According to DFT-PBEsol, SrPd2As2 (No. 129) (keeping the SrAu2As2 lattice) has a density of states within about 0.2 eV of the Fermi level of 0.557 states/eV per atom.
According to DFT-r2SCAN, HfTi3Nb2N6 (No. 123) has a formation energy of -1.70 eV per atom.